the reaction Ir(CH2CHCH2)3* + O* → Ir(CH2CHCH2)2(CH2CHCH)* + OH* on Ir(100) by harmonic transition-state theory on rev-vdW-DF2 (remark: this method missed its lab check on barriers; a lower path, on which other bonds change too, may exist) -> log10 of the forward rate coefficient in s⁻¹ per surface site at 200 °C, for unit coverages of the reactants 10.5, log10 of the forward rate coefficient in s⁻¹ per surface site at 300 °C, for unit coverages of the reactants 11.0, log10 of the forward rate coefficient in s⁻¹ per surface site at 400 °C, for unit coverages of the reactants 11.3, lg(k<sub>rev</sub>/s⁻¹) at 300 °C, site-normalised, unit coverages -21.9
elementary step C<sub>6</sub>H<sub>6</sub>* → CHCHCHCHCHCH* on the Rh(100) surface by harmonic transition-state theory on r2SCAN+rVV10//rev-vdW-DF2 (remark: the same calculation in rev-vdW-DF2 missed its lab check on barriers) -> log10 k<sub>fwd</sub> (s⁻¹) at 200 °C -3.8, log10 k<sub>fwd</sub> (s⁻¹) at 300 °C -0.9, log10 k<sub>fwd</sub> (s⁻¹) at 400 °C 1.1, lg(k<sub>rev</sub>/s⁻¹) at 300 °C 5.0, log10 of the reactive uptake coefficient per gas-surface collision at T = 300 °C 0.0
the reaction Cu(CH3C(CH2)CH3)* → Cu* + CH3C(CH2)CH3* on Al/Cu-terminated η2-CuAl(001) (axes b < c < a) by harmonic transition-state theory on RPBE//rev-vdW-DF2 -> log10 k<sub>fwd</sub> (s⁻¹) at 200 °C 2.3, log10 k<sub>fwd</sub> (s⁻¹) at 300 °C 4.2, log10 k<sub>fwd</sub> (s⁻¹) at 400 °C 5.5, lg(k<sub>rev</sub>/s⁻¹) at 300 °C, site-normalised, unit coverages 6.3
HCHO(a) → HCO(a) + H(a) on Ru(0001) precovered with 1.3 hexafluoroacetylacetonato ligands/nm², 1.59 nm² cell, hfac: hexafluoroacetylacetonate by harmonic transition-state theory on rev-vdW-DF2 (remark: this method missed its lab check on clean surfaces' barriers) -> log10 k<sub>fwd</sub> (s⁻¹) at 200 °C 13.0, log10 k<sub>fwd</sub> (s⁻¹) at 300 °C 13.1, log10 k<sub>fwd</sub> (s⁻¹) at 400 °C 13.1, lg(k<sub>rev</sub>/s⁻¹) at 300 °C, site-normalised, unit coverages 8.3
the reaction SiI2N(CH3)2* → N(CH3)2* + SiI2* on Si-terminated Mo5Si3(110) by harmonic transition-state theory on RPBE//rev-vdW-DF2 -> log10 k<sub>fwd</sub> (s⁻¹) at 200 °C 10.7, log10 k<sub>fwd</sub> (s⁻¹) at 300 °C 11.2, log10 k<sub>fwd</sub> (s⁻¹) at 400 °C 11.6, lg(k<sub>rev</sub>/s⁻¹) at 300 °C, site-normalised, unit coverages 3.7
surface decomposition of CH<sub>3</sub>N(CH<sub>2</sub>)CH<sub>3</sub>* to CH<sub>3</sub>N(CH<sub>2</sub>)CH<sub>2</sub>* + H* on the Al termination of NiAl(100) by harmonic transition-state theory on optB88-vdW//rev-vdW-DF2 (remark: the same calculation in rev-vdW-DF2 missed its lab check on barriers) -> log10 k<sub>fwd</sub> (s⁻¹) at 200 °C 2.2, log10 k<sub>fwd</sub> (s⁻¹) at 300 °C 4.0, log10 k<sub>fwd</sub> (s⁻¹) at 400 °C 5.2, lg(k<sub>rev</sub>/s⁻¹) at 300 °C, site-normalised, unit coverages -3.1
the reaction dmap* → CH3CHCH2N(CH3)CH3* + O* on Al-terminated Ni2Al3(10-11), dmap: 1-dimethylamino-2-propoxide by harmonic transition-state theory on RPBE//rev-vdW-DF2 -> log10 k<sub>fwd</sub> (s⁻¹) at 200 °C -0.6, log10 k<sub>fwd</sub> (s⁻¹) at 300 °C 1.9, log10 k<sub>fwd</sub> (s⁻¹) at 400 °C 3.7, lg(k<sub>rev</sub>/s⁻¹) at 300 °C, site-normalised, unit coverages -11.6
reaction AlCl* + H* → Al* + HCl* on Al-terminated D023-ZrAl3(110) by harmonic transition-state theory on optB88-vdW//rev-vdW-DF2 (remark: the same calculation in rev-vdW-DF2 missed its lab check on barriers; only an estimate, as no saddle converged) -> log10 of the forward rate coefficient in s⁻¹ per surface site at 200 °C, for unit coverages of the reactants -6.1, log10 of the forward rate coefficient in s⁻¹ per surface site at 300 °C, for unit coverages of the reactants -2.6, log10 of the forward rate coefficient in s⁻¹ per surface site at 400 °C, for unit coverages of the reactants -0.2, lg(k<sub>rev</sub>/s⁻¹) at 300 °C, site-normalised, unit coverages 9.8